DFT results

Formula, Space group, System, Method, Remark, Result
Sc₂Ti₂Sn₂N(001) surface, I4/mmm, 22.1 Å film, PBEsol, -, density of states within about 0.2 eV of the Fermi energy 0.714 states/eV per atom
KMnSbI₆, P312, "neutral I vacancy, 27-atom cell, from the pure elements", r2SCAN, doubtful: it includes the strain energy of another functional's geometry, energy of formation 2.0 eV